Computed values

Compound & Space group & System & Method & Remark & Formation energy [eV] \\
\hline
Sn2Ge3Si7 & P3m1 & neutral Ge-on-Si antisite (site 7 of 7), 36-atom cell, from the pure elements & MACE-MPA-0 (machine-learned potential) & - & -0.09 \\
yttrium hexaboride (YB6) & Pm-3m & neutral yttrium vacancy defect, 28-atom cell, Y-rich growth conditions & DFT (PBEsol) & - & 3.29 \\
InGaAs2 & P3m1 & neutral gallium-on-indium antisite, 36 atoms per supercell, pure elements as reference & DFT (PBEsol) & - & -0.26 \\
barium calcium tungsten oxide (Ba2CaWO6) & I4/m & neutral oxygen vacancy defect (6-fold site), 30 atoms per supercell, pure elements as reference & DFT (PBEsol) & - & 6.05 \\
CdGa2GeN4 & I-4 & neutral gallium vacancy defect (site 1 of 2), 32 atoms per supercell, pure elements as reference & DFT (PBEsol) & - & 6.95 \\
Zr10Al6O & P-31m & neutral Al interstitial, 34-atom cell, from the pure elements & DFT (PBE) & - & 1.35 \\
Cu3Au-type La3In & - & neutral indium vacancy defect, 32-atom cell, In-rich growth conditions & DFT (PBEsol) & doubtful & 2.92 \\
lead zirconate titanate 50/50 (Pb2ZrTiO6) & Cm & neutral oxygen vacancy defect (next to 2 Zr), 30 atoms per supercell, pure elements as reference & r2SCAN+rVV10 & doubtful: it includes the strain energy of another functional's geometry & 5.68 \\